Formula & Symmetry & System & expt. & Theory & Remark & Result \\
\hline
Fe4Mn & No. 69 & (010) face, 5.9 Å film & - & r2SCAN meta-GGA & doubtful: it includes the strain energy of another functional's geometry & surface energy 2.41 J/m2 \\
As5Nb2P3Ta2 & No. 8 & - & - & r2SCAN meta-GGA & - & unit-cell parameter a 9.198 Å; b lattice parameter 3.375 Å; lattice parameter c 13.48 Å \\
NiRu & No. 156 & (11-20) face, 5.2 Å film & - & HSE06 hybrid DFT & doubtful & workfunction 4.34 eV \\
HgKSe & No. 12 & (001) face, 14.5 Å film & - & HSE06@PBE & - & calculated lowest direct bandgap 1.553 eV \\
B2BaO7Sb2 & No. 155 & As_Sb, 1 in 8 & - & r2SCAN meta-GGA & - & substitution energy -0.07 eV \\
Ag2RuBr6 & R-3 & sheet, 2 layers & - & DFT-LDA & - & net magnetic moment μ 0.22 μB per atom \\
MoS3TaTe & No. 6 & - & - & HSE06+D3(BJ) & - & mean density of states in a window of roughly ±0.4 eV centred on E_F 0.238 states/eV per atom \\
CuIr & No. 12 & - & - & HSE06 hybrid DFT & - & calculated E_gap 0.00 eV \\
Al3CuNb2 & No. 194 & (10-10) face, 8.8 Å film & - & DFT (PBEsol) & - & surface energy 2.27 J/m2 \\
ordered Ge2.5Si2.5C & No. 1 & V_Ge[0] (site 4 of 5), 24-atom cell, from the pure elements & - & PET-MAD-S 1.6 (machine-learned potential) & - & defect formation energy 1.45 eV \\
B2CoO6Sn & No. 148 & - & - & r2SCAN+rVV10 & - & calculated largest gap near E_F 1.862 eV; calculated HOMO-LUMO gap 1.862 eV \\
BaO3Ti & No. 15 & (010) face, 10.8 Å film & BaO3Ti (P4mm): electron affinity = 3.82 eV & HISS+SOC & - & EA 1.36 eV \\